{"formula": "single Al adatom on diamond(111) with one H on each top C atom", "xc": "r2SCAN+rVV10", "remark": "a lower point lies beside this saddle", "dTS(ad–H), shortest, lowest-barrier hop [Å]": 2.66, "transition-state height above the clean surface's topmost atom, for the lowest-barrier hop [Å]": 2.36, "q_Bader at the saddle point of the easiest hop [e]": 0.03, "unsigned Hirshfeld spin moment of the adatom in the transition state for the easiest hop [μB]": 0.85}